Calculations on Li substituting for Ag (10-fold site) in SrAg8Ga4 in P-1 (1 in 16) with DFT-r2SCAN yield a substitutional energy of -0.5 eV.

Calculations on tetragonal Pd4Pt5Rh in No. 123 with PET-MAD-S 1.6 (machine-learned potential) yield a c44 of 61.23 GPa, a Voigt-Reuss-Hill Poisson ratio ν_VRH of 0.385, a longitudinal wave velocity of the polycrystalline aggregate of 4.003 km/s, a transverse acoustic velocity v_T in polycrystalline form of 1.731 km/s and a Θ_D (elastic) of 235.9 K.

With DFT-PBEsol, we obtain for monoclinic Ag2Ga2GeO6 in No. 12 an average volume per atom of 13 Å^3/atom.

Calculations on a neutral Y self-interstitial in melilite-type Be2O7SiY2 (48-atom supercell, elemental reference states) with rVV10 (remark: doubtful: it includes the strain energy of another functional's geometry) yield a formation energy of 8.6 eV.

Calculations on ZrTiSe4 in P2/m with DFT (LDA) yield an electronic density of states near the Fermi level (within about 0.4 eV) of 0.316 states/eV per atom.

Calculations on monoclinic ordered In0.75Ga0.25P0.25As0.75 in No. 8 with PET-OMat-S (machine-learned potential) yield an average volume per atom of 27 Å^3/atom.

With DFT-r2SCAN, we obtain for rhombohedral AgAu18Cu17 in No. 160 a lattice parameter along the a axis of 8.394 Å and a c-axis lattice parameter of 26.67 Å.

Calculations on a (100)-oriented tetragonal MgSiTe4Tl2 surface in No. 121 (slab thickness = 8.3 Å) with PET-OMAD-S (machine-learned potential) yield a γ_surf of 0.2 J/m^2.

Calculations on Pb substituting for In in Nb3In in Pm-3n (1 in 8) with DFT-r2SCAN yield a lattice parameter along the a axis of 5.313 Å, a ⟨d⟩ from the doped site to its 12 NNs of 2.992 Å and a lattice volume change on a per-atom basis of 0.349 %.

With DFT-HSE06, we obtain for a neutral vacant Zn site (site 1 of 4) in monoclinic ordered Hg0.375Zn0.625Te in No. 8 (32-atom supercell, elemental reference states) (remark: doubtful: it includes the strain energy of another functional's geometry) a formation energy of 3.0 eV.

Calculations on a sheet of Re2S3Se in P-1 (2 layers) with HSE06+D3(BJ) yield a calculated lowest direct bandgap of 1.777 eV.

With DFT-HSE06, we obtain for a (111)-oriented cubic NSc6Sn2 surface in No. 225 (slab thickness = 5.1 Å) a calculated VBM–CBM gap of 0.0 eV.

With DFT-HSE06, we obtain for a sheet of TiSn2S6 an electron affinity χ of 6.0 eV.

Calculations on Mn-site Cr in tetragonal CsLiMnTe2 in No. 119 (1 out of 5) with DFT-r2SCAN (remark: not the ground state) yield a net μ_spin per cell of 24 μ_B and a maximum local spin moment of 4.535 μ_B.

Calculations on tetragonal B2Ta3 in No. 127 with DFT-r2SCAN yield a lattice parameter along the a axis of 6.183 Å and a c-axis lattice parameter of 3.287 Å. In the lab, it shows a = 6.184, c = 3.286 Å (tetragonal, U3Si2 type).

With PET-OMAD-S (machine-learned potential), we obtain for Zr4SeS7 in R3m a bulk modulus K of 41 GPa.